First-principles data

AuNbTiSc (space group P4mm, tetragonal) by r²SCAN => formation energy -0.28 eV per atom
Ir₄Sb₄Se₃S (space group R3, rhombohedral) by PBEsol => formation energy -0.48 eV per atom
Fe₂InCu₃S₆ (space group C2, monoclinic) by HSE06 (remark: not the ground state; doubtful: it includes the strain energy of another functional's geometry) => formation energy -0.52 eV per atom
Cu5Ag (space group P-6m2) by r²SCAN => formation energy 0.10 eV per atom